At the r2SCAN+rVV10 level, C₁₅H₁₂BrClN₂O₃ (#9) shows a nearest neighbours (H–O) of 1.01 Å, a nearest neighbours (H–N) of 1.02 Å, a nearest neighbours (C–H) of 1.08 Å, a nearest neighbours (C–O) of 1.23 Å, a nearest neighbours (C–N) of 1.29 Å and a nearest neighbours (C–C) of 1.38 Å. At the r²SCAN level, Zr₅Co₂Pd₂ (#64) shows a nearest neighbours (Co–Co) of 2.44 Å, a nearest neighbours (Zr–Co) of 2.58 Å and a nearest neighbours (Zr–Pd) of 2.77 Å. According to r2SCAN+rVV10, C12H12ErNaO12 (C2221) has a nearest neighbours (H–O) of 0.97 Å, a nearest neighbours (H–C) of 1.08 Å, a nearest neighbours (C–O) of 1.25 Å, a nearest neighbours (C–C) of 1.38 Å, a nearest neighbours (Er–O) of 2.25 Å and a nearest neighbours (Na–O) of 2.31 Å. At the r²SCAN level, MgIr (#221) shows a nearest neighbours (Mg–Ir) of 2.68 Å. At the r²SCAN level, Na₂LiAsS₄ (#121) shows a nearest neighbours (As–S) of 2.18 Å, a nearest neighbours (Li–S) of 2.56 Å and a nearest neighbours (Na–S) of 2.97 Å. At the r²SCAN level, Na2Rh2US6 (C2/m) shows a nearest neighbours (Rh–S) of 2.40 Å, a nearest neighbours (U–S) of 2.66 Å and a nearest neighbours (Na–S) of 2.80 Å. According to r²SCAN, Y₂NiPt₃Si₄ (#115) has a nearest neighbours (Ni–Si) of 2.41 Å, a nearest neighbours (Pt–Si) of 2.41 Å and a nearest neighbours (Y–Si) of 3.13 Å. At the r2SCAN+U level, RaLa2Mn2O7 (I4/mmm) shows a nearest neighbours (Mn–O) of 1.99 Å, a nearest neighbours (La–O) of 2.34 Å and a nearest neighbours (Ra–O) of 2.81 Å. At the r2SCAN+rVV10 level, BiSn₅Se₆ (#12) shows a nearest neighbours (Sn–Se) of 2.96 Å and a nearest neighbours (Bi–Se) of 2.98 Å. At the r2SCAN+U level, Ra₂VF₆ (#14) shows a nearest neighbours (V–F) of 2.07 Å and a nearest neighbours (Ra–F) of 2.73 Å. At the r2SCAN+rVV10 level, CsGaCl3 (P-1) shows a nearest neighbours (Ga–Cl) of 2.23 Å and a nearest neighbours (Cs–Cl) of 3.52 Å. According to r²SCAN, ZrFeAs (#62) has a nearest neighbours (Fe–As) of 2.49 Å and a nearest neighbours (Zr–As) of 2.73 Å. According to r²SCAN, NaCd₄As₃ (#166) has a nearest neighbours (Cd–As) of 2.65 Å and a nearest neighbours (Na–As) of 3.17 Å. According to r2SCAN+rVV10, C5H8FNO2 (P212121) has a nearest neighbours (H–N) of 1.04 Å, a nearest neighbours (C–H) of 1.09 Å, a nearest neighbours (C–O) of 1.24 Å and a nearest neighbours (C–F) of 1.43 Å. According to r²SCAN, CrPd₆Zn₅ (#65) has a nearest neighbours (Pd–Zn) of 2.60 Å and a nearest neighbours (Cr–Pd) of 2.68 Å. At the r²SCAN level, Ba₃Zn₂Sn₂ (#12) shows a nearest neighbours (Zn–Sn) of 2.81 Å and a nearest neighbours (Ba–Zn) of 3.31 Å. According to r²SCAN, Gd₂Tl (#194) has a nearest neighbours (Gd–Tl) of 3.15 Å and a nearest neighbours (Gd–Gd) of 3.38 Å. At the r²SCAN level, CaBi₄Cu₃O₁₂ (#204) shows a nearest neighbours (Cu–O) of 1.95 Å, a nearest neighbours (Bi–O) of 2.22 Å and a nearest neighbours (Ca–O) of 2.86 Å. At the r²SCAN level, CuInSn (#216) shows a nearest neighbours (Cu–In) of 2.75 Å and a nearest neighbours (Cu–Sn) of 2.75 Å. According to r2SCAN+rVV10, Rb3Ru2Br9 (P63/mmc) has a nearest neighbours (Ru–Br) of 2.50 Å and a nearest neighbours (Rb–Br) of 3.52 Å. According to r2SCAN+rVV10, PtTe2Br (C2/m) has a nearest neighbours (Pt–Br) of 2.57 Å and a nearest neighbours (Pt–Te) of 2.63 Å. According to r²SCAN, TiMo₂GaC₂ (#194) has a nearest neighbours (Mo–C) of 2.12 Å, a nearest neighbours (Ti–C) of 2.15 Å and a nearest neighbours (Mo–Ga) of 2.75 Å. At the r2SCAN+U+rVV10 level, CsTlMnBr₄ (#11) shows a nearest neighbours (Mn–Br) of 2.48 Å, a nearest neighbours (Tl–Br) of 3.27 Å and a nearest neighbours (Cs–Br) of 3.51 Å. According to r²SCAN, lanthanum silver oxysulfide (#54) has a nearest neighbours (La–O) of 2.37 Å and a nearest neighbours (Ag–S) of 2.46 Å.